First-principles data

At the DFT (PBEsol) level, GeTi₃O₈ (P2/m, #10) shows a Ti-site bond length averaged over the 6 nearest neighbours of 1.955 Å. At the r2SCAN meta-GGA level, Ge₃Si (C2/m, #12) (+1.6% biaxial strain in the (100) plane) (remark: without LO-TO splitting) shows a highest-frequency Γ mode without LO–TO splitting of 438 1/cm.